First-principles data

Formula & Symmetry & Case & Theory & Result \\
\hline
CaCoN$_3$ & #12 & (001) face, top layer N, then N & r2SCAN & local magnetic moment of the topmost Co atoms 1.18 μB \\
MgV$_4$O$_{10}$ & #2 & (01-1) face, top layer O (out of VO), then V (out of VO) and O & r2SCAN+U & local magnetic moment of the topmost V atoms 0.64 μB \\
Cs$_3$CoCl$_5$ & #140 & (100) face, top layer Cs, then 2 Cl & r2SCAN+U+rVV10 & local magnetic moment of the topmost Co atoms 2.57 μB \\
Cr$_3$Rh & #223 & (111) face, top layer half a layer of Rh, then 3 Cr & r2SCAN & local magnetic moment of the topmost Cr atoms 3.34 μB \\
Zr4Co2In4Sn & P2/m & (10-1) surface, ending in In over In & r2SCAN & local magnetic moment of the topmost Co atoms 0.96 μB \\
Gd$_2$B$_4$O$_9$ & #2 & (100) face, top layer O, then half a layer of B, O, Gd, O and 3 O & r2SCAN & local magnetic moment of the topmost Gd atoms 6.84 μB \\
Fe$_2$Si & #189 & (10-10) face, top layer Fe, then Si, Fe and Fe$_2$Si & r2SCAN & local magnetic moment of the topmost Fe atoms 2.74 μB \\
NiPt$_8$ & #139 & (110) face, top layer 3 Pt, then NiPt$_2$ & r2SCAN & local magnetic moment of the topmost Ni atoms 1.25 μB \\
Nb$_2$Co$_7$ & #69 & (111) face, top layer half a layer of Co, then Nb & r2SCAN & local magnetic moment of the topmost Co atoms 1.99 μB \\
TiAu & #123 & (100) face, top layer half a layer of Au, then Ti & r2SCAN & local magnetic moment of the topmost Ti atoms 1.10 μB \\
TiCrIn₂F₈ & P1̄, triclinic & (010)-oriented surface, a half-occupied layer of In termination above 2 F & r2SCAN+U+rVV10 & local magnetic moment of the topmost Cr atoms 2.40 μB; local magnetic moment of the topmost Ti atoms 0.69 μB \\
SrFe$_2$OS$_2$ & #59 & (031) face, top layer half a layer of O, then 2 S & r2SCAN & local magnetic moment of the topmost Fe atoms 2.99 μB \\